Computed values

formula & symmetry & functional & theoretical energy band gap [eV] \\
\hline
Au3Zn5Cu3 & Cm & HSE06 hybrid DFT & 0.00 \\
Cu3SnSb & P2_1/m & r2SCAN meta-GGA & 0.00 \\